DFT-r2SCAN predicts that BaIn6Ga2 (P4/mmm) has a ħω_p of 5.51 eV, a root-mean-square Fermi velocity of 8.09 ×10⁵ m/s, a ρ0λ product of 14.0 ×10⁻¹⁶ Ω m², a minimum plasma frequency of 4.31 eV, a maximum Drude plasma frequency of 6.02 eV and an electrical resistivity times electron mean free path (ρ·λ) for transport along the best axis of 11.9 ×10⁻¹⁶ Ω m².
DFT-r2SCAN predicts that Sc4CoGe8 (Pmm2) has a ħω_p of 3.74 eV, a root-mean-square Fermi velocity of 4.74 ×10⁵ m/s, a ρ0λ product of 17.7 ×10⁻¹⁶ Ω m², a minimum plasma frequency of 2.18 eV, a maximum Drude plasma frequency of 4.57 eV and an electrical resistivity times electron mean free path (ρ·λ) for transport along the best axis of 11.9 ×10⁻¹⁶ Ω m².
r2SCAN+rVV10 gives Cu2HgSnTe2S2 (Fmm2) a ħω_p of 0.59 eV, a root-mean-square Fermi velocity of 3.00 ×10⁵ m/s, a ρ0λ product of 488 ×10⁻¹⁶ Ω m², a minimum plasma frequency of 0.49 eV, a maximum Drude plasma frequency of 0.67 eV and an electrical resistivity times electron mean free path (ρ·λ) for transport along the best axis of 343 ×10⁻¹⁶ Ω m².
DFT-r2SCAN predicts that Ba4SrSb3O12 (Im-3m) has a ħω_p of 2.01 eV, a root-mean-square Fermi velocity of 4.65 ×10⁵ m/s and a ρ0λ product of 57.2 ×10⁻¹⁶ Ω m².